DFT results

| compound | space group | functional | remark | result |
|---|---|---|---|---|
| GeSb6Te | Pm, No. 6 | r2SCAN+rVV10 | - | average volume per atom 29.8 A^3/atom |
| ScGdN2 | R-3m, No. 166 | DFT-r2SCAN | the magnetic order is undecided | net magnetic moment μ 1.75 μB per atom |